- ordered NaMgSb0.75P0.25 (Cm), neutral Na vacancy defect (Vac_Na) (site 4 of 4), 48-atom simulation cell: PBE (remark: doubtful) total spin magnetic moment of the cell 0.411 μ_B, largest local spin magnetic moment μ_spin 0.021 μ_B
- ordered Ga0.5Al0.5N (Cm), neutral Ga vacancy defect (Vac_Ga) (site 3 of 3), 36-atom simulation cell: PBE+D3 total spin magnetic moment of the cell 3 μ_B, largest local spin magnetic moment μ_spin 0.634 μ_B